Computed values

Task: estimate the hybrid DFT (HSE06) result for O vacancy with 2 added H atoms near the amorphous HfO$_2$/amorphous SiO$_2$ interface (2.0 Å into the amorphous HfO2 from interface 1) (remark: one site in one model; the defect moves or rebonds away from this site; a lower structure may be missing; not checked against measurements).
Answer: −ΔE for the capture of 2 free H atoms, with q = +2 before and after capture 4.62 eV and E$_{bind}$(2 H) referenced to free atoms, positive for binding, at E$_F$ = midgap of a-HfO$_2$ 4.62 eV